Calculated properties

We ran RPBE//rev-vdW-DF2 on the dissociation of adsorbed HCOOH into adsorbed CHOH and O on Mo(321) with 1.2 preadsorbed ethylbenzene molecules per nm² (1.67 nm² cell, PhEt: ethylbenzene) (remark: not checked against measurements) and found that its ΔE_rxn (species adsorbed separately) is -1.27 eV.
When an F atom (in F5W; bonded to W; accepting 2 H bonds from O; one of 4 alike) of the adsorbed product of the step O-H* + WF6 → O-WF5* + HF on a-Al2O3 with OH coverage of 7.2 nm⁻² (adsorbed at an areal density of 0.90/nm²) is calculated with r²SCAN ΔSCF on r²SCAN+rVV10 geometries (remark: its lab check passed, but had no case like this; one small patch, and a learned potential made the glass; the surface is metastable, as it has a lower form; the product may have lower forms), the F 1s binding energy (referenced to the vacuum level of the adsorbate-free surface, calibrated to one measured line) is 690.97 eV.
We ran RPBE//r²SCAN+rVV10 on the etch reaction NiF2(s) + 2 pyridine(g) → NiF2(py)2(g) (py = pyridine) of periodic bulk crystal of NiF2 (P42/mnm) (remark: only r2SCAN+rVV10 has a lab check's verdict; a structure isn't fully relaxed; another spin state is close in energy) and found that its energy of the overall reaction per atom removed is -0.42 eV.
We ran DFT-HSE06 on Nb at the Si position (Nb_Si) in hafnon (hafnium orthosilicate) (remark: this method missed its lab check on levels) and found that its zero-phonon line (ZPL) for hole capture at q = 0 is 4.82 eV, its dFC (hole capture, initial charge state 0) is 1.19 eV, its average phonon energy for hole capture in charge state 0 is 83 meV, its lower bound on the electron–phonon coupling strength (Huang–Rhys S) for hole capture at defect charge 0 is 14.3, its classical activation energy for non-radiative capture of a hole by the defect with charge 0 is 2.76 eV and its Eem (radiative h⁺ capture, initial charge 0) is 3.63 eV.
We ran DD-PBE0 on HSE06 geometries on C on O's site next to C on O's site in HfO2 (Pca21) (charge -1, spin 1/2, on the O site with 4 Hf at a mean 2.18 Å and the O site with 4 Hf at a mean 2.18 Å, about C1 symmetry, nucleus: Hf with 6 O at 2.03 to 2.86 Å and 2 C at 2.16 to 2.19 Å, 2.19 Å from the atom with the most spin) (remark: the electron may be partly the host's own) and found that its spin-up minus spin-down electron count in the atom's Voronoi cell is 0.007 electrons.
We ran DFT-r2SCAN on AlAs (F-43m) with Te on 3.12% of the As sites (6.8×10²⁰ cm⁻³) (periodic array of neutral dopants, at the undoped r2SCAN lattice, no spin-orbit coupling) (remark: not checked against measurements) and found that its free-electron count per dopant is 1.
We ran DFT-PBEsol on the band of the Zr-O stretch of OH bonded to Zr (mixed with the bend of OH bonded to Zr; 2 modes per cell) at the reacting site before the step Zr-O-H* + HfCl4 → Zr-O-HfCl3* + HCl (earlier: ZrCl4 binds at O-H and loses Cl as HCl, then H2O replaces the grafted group's Cl with OH, releasing HCl (three times)) on (101) surface of α-cristobalite SiO2 with 4.9 Q³ silanols/nm² (cell area 1.6 nm²) (remark: not checked against measurements; less sure, as it couples to atoms that were held; rough, from few k-points) and found that its IR band intensity per simulation cell (sum over both field directions parallel to the surface) is 320 km/mol.
When a Se vacancy with added 2 H (charge 0; 2.0 Å into the monolayer WSe2 from the interface; nearest its centre are H at 0.9 Å, H at 1.0 Å and W at 2.3 Å) in a stack of amorphous HfO2 on monolayer WSe2 is calculated with PBEsol on HSE06+D3(BJ) geometries (remark: atoms' shifts narrowly missed their lab check; one small model of the interface), the mean initial-state W 4f core-level shift (CLS) in binding energy due to the defect for 2 atoms at 2.3 Å from its centre is 0.07 eV, the defect-induced initial-state W 4f core-level shift for one atom 2.4 Å from the defect center is -0.43 eV, the defect-induced initial-state Se 3d core-level shift for one atom 3.0 Å from the defect center is -0.02 eV, the defect-induced initial-state Se 3d core-level shift for one atom 3.2 Å from the defect center is -0.05 eV, the defect-induced Se 3d BE shift without final-state effects (mean of 3 atoms 3.3 Å from the defect center, lower signed value of the 2 site types there) is -0.05 eV and the defect-induced Se 3d core-level binding energy shift (initial-state approximation, single atom at 3.3 Å from the defect centre, higher-valued of 2 groups there) is 0.07 eV.
We ran RPBE//rev-vdW-DF2 on the AlH3–I bond-breaking step AlH3I* → AlH3* + I* on Al-terminated D023-ZrAl3(110) and found that its energy barrier for the surface reaction from the adsorbed initial state is 0.07 eV.
When an In atom (in C2H6In; bonded to 2 C, and to 2 O of the surface) of the adsorbed product of the step O-H* + InMe3 → O-InMe2* + CH4 on OH-terminated bixbyite In2O3(111) with a bridging OH density of 3.4 nm⁻² (adsorbed at an areal density of 0.56/nm²) is calculated with HSE06 ΔSCF on r²SCAN+rVV10 geometries (remark: its lab check passed, but had no case like this; the product may have lower forms), the In 3d5/2 relative binding energy (substrate line set to zero) is 0.51 eV.
We ran ωB97M-V/C-PCM//B3LYP-D4 with no outer waters on the complexation of aqueous [Hf(OH)4(H2O)2] by C5H9NO2 to form [Hf(C5H9NO2)(OH)4(H2O)] with loss of H2O (ligand, in any protonation state: L-prolinate) (remark: not checked against measurements, and ωB97M-V/SMD's mean absolute error on binding constants is 9.3 log units) and found that its log10(Keq) at T = 25 °C is 5.1.
We ran rev-vdW-DF2 on the band of the Ru-O stretch of O bonded to Hf and three Ru (3 modes per cell) at the reacting site after the step Hf(NMe2)4 → Hf(NMe2)3* + NMe2* on Ru(0001) covered by a quarter monolayer of hcp-hollow O in a (2×2) structure (cell area 1.0 nm²) (remark: such values missed their lab check in r2SCAN+rVV10; the product may have lower forms) and found that its intensity-weighted band centre (harmonic) is 485 cm⁻¹.
We ran RPBE//rev-vdW-DF2 on the reaction Al(CH3)2F* → Al(CH3)F* + CH3* on Al/Co-terminated CoAl(110) (remark: this method puts whole depositions too far uphill) and found that its ΔE_rxn (species adsorbed separately) is -0.60 eV.
We ran r²SCAN with HSE06 band edges on Mn at the Al position (Mn_Al) in CuAu-I Ga0.5Al0.5As (ordered alloy) (remark: this method missed its lab check) and found that its highest stable charge state is 1 e and its lowest value of q among the stable charge states is -1 e.
When V_O + H near the interface of a-La2O3 on a-SiO2 (depth in a-La2O3 = 0.5 Å, relative to interface 1) is calculated with DFT-HSE06 (remark: one site in one model; a metastable level; includes a wider rearrangement of the stack; this method missed its lab check), the ε(0/-1) − E_VBM, a-La2O3 is 3.06 eV.
We ran optB88-vdW//rev-vdW-DF2 on the reaction WOCl4* → WCl4* + O* on Si-terminated tetragonal WSi2(112) precovered with 4.8 CH3 per nm² (surface cell area 1.24 nm²) (remark: the same calculation in rev-vdW-DF2 missed its lab check on clean surfaces' barriers; the clean surface was searched harder than the layer; it binds differently on the clean surface) and found that its TS energy shift, covered minus clean surface, gas-referenced is 1.64 eV.
We ran DD-PBE0 on HSE06 geometries on a defect pair of Sn at the Ga position and Zn at the Ga position (Sn_Ga–Zn_Ga) in monoclinic gallia (charge +1, spin 1/2, on the Ga site with 4 O at a mean 1.84 Å and the Ga site with 6 O at a mean 2.00 Å, about Cs symmetry, nucleus: Zn with 4 O at 1.87 to 2.02 Å, part of the defect, 2.02 Å from the atom with the most spin) and found that its quadrupole coupling constant of ⁶⁷Zn is 28.5 MHz and its spin-up minus spin-down electron count in the atom's Voronoi cell is 0.014 electrons.
When Au at the Al position (Au_Al) in aluminium nitride (AlN) (charge 0, spin 1, about C1 symmetry, nucleus: Al with 4 N at 1.87 to 1.89 Å, 3.22 Å from the atom with the most spin) is calculated with DFT-HSE06 (remark: the isotropic part lacks core polarization), the smallest-magnitude principal component of A(²⁷Al) is -6.62 MHz, the ²⁷Al principal hyperfine constant Aii (middle in magnitude) is -7.41 MHz and the principal ²⁷Al hyperfine coupling of largest magnitude is -7.90 MHz.
We ran r²SCAN+rVV10 on rescaled r²SCAN geometries on the bound N–vacancy pair, with the vacancy on the Al site, in vanadium aluminium carbide (V2AlC) (P63/mmc) (N coordinated by 2 Al and 2 V, vacancy formation energy included, N from NH3 releasing H2, removed Al referenced to elemental Al) (remark: not checked against measurements) and found that its solution energy E_sol excluding zero-point energy is 2.98 eV and its solution energy E_sol with r²SCAN ZPE is 2.55 eV.
When an interstitial O2 molecule in amorphous InGaZnO4 of low density (5.53 g/cm³) is calculated with HSE06 (relaxed in HSE06) (remark: a learned potential made the glass; not checked against measurements; it may sooner change its charge at most sites; a lower hop is often missed; one hop doesn't show how mobile it is), the O2 migration barrier standard deviation (lowest single hop per site, over sites next to voids, defect charge 0) is 0.96 eV.
When Mg on Ti's site next to N on O's site in anatase TiO2 (I41/amd) (charge 0, spin 1/2, about Cs symmetry, nucleus: N with 1 O at 1.36 Å and 2 Ti at 1.95 to 2.02 Å, part of the defect and with the most spin) is calculated with DFT-HSE06, the smallest-magnitude principal value of the ¹⁴N hyperfine tensor is -7.76 MHz, the nitrogen-14 hyperfine interaction tensor eigenvalue with the middle absolute value is -11.6 MHz, the ¹⁴N HFC tensor principal value of greatest magnitude is 97.1 MHz and the part of the ¹⁴N hyperfine constant a_iso due to core-electron spin polarization is -36.2 MHz.
We ran HSE06 on r²SCAN+rVV10 geometries on Sc- and Mo-codoped o-HfO2 (Pca2₁), Sc at 12.5% and Mo at 6.25% of the cation sublattice (cell relaxed to zero stress, single Hf26Sc4Mo2O64 SQS, all units switched together through Pbcm, oxygen penetrating the cation planes) (remark: not checked against measurements) and found that its ferroelectric switching barrier is 205.5 meV per formula unit.
We ran HSE06 ΔSCF on r²SCAN geometries on a defect pair of F at the O position and F at the O position (F_O–F_O) in cubic scandium(III) oxide (charge 0, atom: F with 4 Sc at 2.06 to 2.66 Å, 1 F at 2.35 Å and 2 O at 2.59 to 2.66 Å, part of the defect) (remark: such values missed their lab check, which had only other elements) and found that its ΔEB(F 1s) relative to F_O (q = +1) is -0.79 eV.
We ran r²SCAN+rVV10 on rev-vdW-DF2 geometries on an ordered monolayer of the aminosilane C16H37NSi (O-H* + R-SiMe2(NMe2) → O-SiMe2R* + HNMe2, R = dodecyl) on hydroxylated rutile SnO2(110), with 4.7 terminal OH and 4.7 bridging OH per nm² (packing density 2.33 molecules/nm², 1 per supercell) (remark: not checked against measurements; sensitive to the slab's thickness) and found that its reaction energy per molecule relative to the uncoated surface and gas-phase molecules (negative = favorable) is -1.55 eV.
When aqueous Al-N scission with F⁻ as the etching species (Al(NH2)2(NH3)-NHAl(NH2)2(NH3) cluster for AlN) (3 additional explicit water molecules, 1 M etchant, pathway in which the metal first binds the incoming group) is calculated with r²SCAN-D4/SMD//B3LYP-D4 (remark: this method missed its lab check; the change with temperature is unreliable; the metal has fewer neighbors than in many solids, so may react far more easily than its film; the metal may hold too few waters; ωB97M-V's barriers on metals are below measured ones; forms with a further bridge, which can be much lower, were left out), the decadic logarithm of the Eyring–Polanyi rate per bond in s⁻¹ at 80 °C with etchant at 1 mol dm⁻³ is 3.5.
We ran DFT-PBEsol on carborundum (SiC) (F-43m) (strained along the (100) plane normal, no lateral cell relaxation) (remark: past the first instability in r2SCAN) and found that its tensile Cauchy stress σ at a strain of 33% is 88.1 GPa, its tensile Cauchy stress σ at a strain of 36% is 88.2 GPa and its tensile Cauchy stress σ at a strain of 39% is 86.2 GPa.
When the aqueous cleavage of the Si-N bond of SiF3-NHSiH3 (a cluster model of silicon nitride) by H3PO4 (1 further explicit water, etchant at 1 mol/L, associative path) is calculated with r²SCAN-D4/SMD//B3LYP-D4 (remark: this method missed its lab check; ωB97M-V's Si-N barriers are far below those from measured etch rates), the effective activation Gibbs energy at 25 °C (maximum rise above the lowest preceding minimum, reactants included) is 47.6 kJ mol⁻¹ and the decadic logarithm of the Eyring–Polanyi rate per bond in s⁻¹ at 25 °C with etchant at 1 mol dm⁻³ is 4.4.
We ran LAK on r²SCAN geometries on a Zn atom (bonded to 4 O; 3.73 Å from the defect) at an O vacancy holding one H (charge -1; as H on metal; the missing O was bonded to 2 Ga and 2 Zn; nearest metals Ga at 1.1 Å, Ga at 1.7 Å, Zn at 2.3 Å, Zn at 2.4 Å and Zn at 3.5 Å) in amorphous Ga-Zn oxide (Ga:Zn = 1:1) (remark: such values missed their lab check; a learned potential made the glass; metals trap two of the electrons) and found that its zinc-67 quadrupolar coupling C_Q is -15.1 MHz.
When a single Au adatom at an A step (with a square microfacet) of Ir(111) is calculated with transition-state theory on r²SCAN+rVV10 (remark: this method missed its lab check on barriers), the ledge-diffusion hop rate per path along the step bottom at 25 °C is 6000 s⁻¹, the ledge-diffusion hop rate per path along the step bottom at 100 °C is 330000 s⁻¹, the ledge-diffusion hop rate per path along the step bottom at 250 °C is 3.3e+07 s⁻¹ and the ledge-diffusion hop rate per path along the step bottom at 400 °C is 4.1e+08 s⁻¹.
When the elementary reaction MoO2Cl2(ads) + SiI3(ads) → MoO2Cl(ads) + SiClI3(ads) on Mo/Si-terminated tetr-MoSi2(110) is calculated with r²SCAN+rVV10//rev-vdW-DF2 (remark: this method puts whole depositions too far uphill), the ΔE_rxn (species adsorbed separately) is 0.67 eV.
We ran rev-vdW-DF2 on O out-diffusion at Si-terminated TaSi2(10-12) (adsorbed oxygen at 4.9 atoms per nm² (5 per cell), only the most loosely bound atom below the surface, moving from its most favorable site between 2.15 and 4.3 Å deep to the most favorable one at most 2.15 Å deep) (remark: not checked against measurements; not the effective barrier, as the route passes a lower minimum that would trap the atom) and found that its transition-state energy relative to the initial state, excluding zero-point energy is 0.28 eV.
We ran DFT-r2SCAN on Zn on Zr's site in HfZrO4 (P21) (an ordered alloy) (remark: this charge state isn't settled) and found that its Q_Bader(Zn), q = +2 is 1.45 e and its Q_Bader(Zn), q = +1 is 1.40 e.